{"formula": "orthorhombic PbO", "case": "2D form, 1 monolayer", "xc": "PBE+D3", "formation energy [eV per atom]": -1.03}